DFT results

Crystal	Symmetry	Case	Theory	Remark	Result
bare copper(111)	-	RuO4 adsorbed on a full inhibitor layer of ethanethiol (bound by EtSH → C2H5S* + ½ H2; 6.1 per nm²), 1.48 nm² supercell, gas pressure 10 Pa	transition-state theory on optB88-vdW//r²SCAN+rVV10	not checked against measurements; each molecule is taken to wait as the bound ion; the adsorbed precursor is ionized, so this holds only at about one per cell; with estimated vibrations	common logarithm of the fraction of sites occupied by the intact molecule at equilibrium at 250 °C, disregarding reactions -2.6
monoclinic HfO₂(-111) hydroxylated to 2.3 bridged and 2.3 terminal OH groups/nm²	-	surface Hf atom (bonded to 6 O, and to O of the adsorbate; 1.6 Å below the adsorbate-free surface's top heavy atom) beside intact adsorbed (3-aminopropyl)triethoxysilane, surface coverage 0.76 nm⁻²	r²SCAN ΔSCF on r²SCAN+rVV10 geometries	its lab check passed, but had no case like this; partly dissociated, with a bond stretched by over 18%; its calibration, in a metal, may not carry over; a bond of the surface opens; less sure for a transition metal in a compound	E_B(Hf 4f7/2) (adsorbate-free surface E_vac = 0, calibrated to one experimental line) 21.18 eV
c-In₂O₃	-	P_O center, charge state +1, C1 symmetry	PBEsol at r²SCAN's lattice	-	phosphorus–oxygen bond distance in the defect center 1.700 Å
one extra In atom in amorphous SiC:H containing 42% H	-	for q = 0, averaged over cells with only the lowest-energy site of each counted	r²SCAN+rVV10 on r²SCAN geometries	not checked against measurements; the glass is a bond-switching model	solution energy relative to bulk In 1.87 eV; solution energy with a gas-phase In atom as reference -0.77 eV
AlRu (211) surface	Pm-3m	-	r²SCAN+rVV10//rev-vdW-DF2	not checked against measurements	work function φ 4.62 eV
surface-hydroxylated (0001) α-Al₂O₃ (areal density of bridging OH = 15.3 nm⁻²)	-	surface Al atom (bonded to 5 O; 1.4 Å below the adsorbate-free surface's top heavy atom) beside intact adsorbed WF6, surface coverage 0.73 nm⁻²	r²SCAN on r²SCAN+rVV10 geometries	a bond of the surface opens	ground-state Bader charge of Al 2.50 e; Bader charge of Al with the core hole (hole charge included) 2.96 e
gas-phase reaction Se(SiMe3)Cl → SeCl + SiMe3	-	-	a collision-limit estimate on ωB97M(2)//PBE0-D3(BJ)	not checked against measurements	log10 k_∞ (s⁻¹), upper bound, 200 °C -18.8; log10 k_∞ (s⁻¹), upper bound, 300 °C -12.4; log10 k_∞ (s⁻¹), upper bound, 400 °C -7.9
Hf5Rh2In4	Pbam	r2SCAN structure, axes c < a < b	HSE06 + Boltzmann transport with a constant mean free path	the same calculation in r2SCAN missed its lab check; the mean Hall coefficient's sign depends on the scattering that is assumed; may not be converged; so anisotropic that a polycrystal's value can lie far from the mean	initial slope dρ_H/dB of the ordinary Hall resistivity for B ∥ a at 295 K (negative if electron-like) -5.62 ×10⁻¹⁰ m³/C; low-field ordinary Hall constant at 295 K for a field applied along the b direction (positive if hole-like) -5.12 ×10⁻¹⁰ m³/C; low-field ordinary R_H (295 K, H ∥ c) 1.08 ×10⁻¹⁰ m³/C; orientation-averaged normal Hall coefficient at 295 K (low field, negative for n-type conduction) -3.22 ×10⁻¹⁰ m³/C
Nb	Im-3m	under (123)[-1-11] shear, all other stress components relaxed	r2SCAN	the structure may change to another form before the highest stress	elastic strain energy per atom at a shear strain of 17.5% 53.2 meV/atom; elastic strain energy per atom at a shear strain of 21% 78.3 meV/atom; elastic strain energy per atom at a shear strain of 22.8% 91.0 meV/atom; elastic strain energy per atom at a shear strain of 24.5% 102.9 meV/atom
SiBrI₃_ads → SiI₃_ads + Br_ads on silicon-terminated Mo₃Si(110)	-	-	r²SCAN+rVV10//rev-vdW-DF2	the same calculation in rev-vdW-DF2 missed its lab check; it probably has a faster way to split; no saddle was found on the path	energy of the highest point on the proposed path relative to the adsorbed reactant 0.45 eV; barrier along the proposed path, relative to the gas-phase reactant -1.95 eV
gaseous SrH	-	name: strontium monohydride	PBE0-D3(BJ)//ωB97X-D3(BJ)	not checked against measurements	vertical ionization energy 5.34 eV; IP_ad 5.30 eV; vertical electron affinity 0.78 eV; adiabatic electron affinity 0.80 eV; E(neutral) − E(anion) at the anion's equilibrium geometry 0.83 eV
amorphous ternary oxide containing indium and zinc in a mole ratio of 1 to 1	-	H atom (neighbours Zn at 1.63 Å (which has 3 O), Zn at 1.87 Å (4 O), In at 2.42 Å (5 O); nearest O at 2.20 and 2.65 Å) at interstitial H (charge 0; as H on metal; nearest metals Zn at 1.6 Å, Zn at 1.9 Å, In at 2.4 Å, Zn at 3.1 Å and Zn at 3.2 Å)	HSE06 on r²SCAN geometries	a learned potential made the glass; the structure isn't a minimum in HSE06; this form is never the stable one in HSE06	isotropic hyperfine coupling a_iso(¹H) 615 MHz; principal value of A(¹H) with the smallest magnitude 614 MHz; intermediate-magnitude principal value of the ¹H hyperfine tensor 615 MHz; ¹H hyperfine interaction along the principal axis of strongest coupling 617 MHz